formula	symmetry	case	theory	remark	atomic volume [Å³/atom]
K4OBrI	I4mm	-	SevenNet-l3i5 (machine-learned potential)	-	34.4
Mg3Sc2Rh	P4/mmm	-	r2SCAN	-	20.9
SrInN	P4/nmm	-	PET-MAD-S 1.6 (machine-learned potential)	-	20.9
BaSrMgTeO6	Cm	-	HSE06	doubtful	12.9
FeRh2Sb	I4/mmm	-	r2SCAN	-	14.9
AlB5P5As	Pm	-	r²SCAN+SOC	-	13.4
CaInGeH	P3m1	-	SevenNet-0 (machine-learned potential)	-	20.3
ordered Ga2Se0.5Te2.5	R-3m	-	rVV10	-	27.2
MoGe2C3	P3m1	-	r2SCAN	-	12.3
ordered Si0.5Sn0.5	P6_3mc	-1% biaxial strain in the (0001) plane	GFN1-xTB (tight binding)	-	27.2
RbAgSeTe2	C2/c	-	r²SCAN+SOC	-	33.3
Ti3NiPd2Ge3	Amm2	+1.5% uniaxial strain along [100]	PBEsol	-	14.7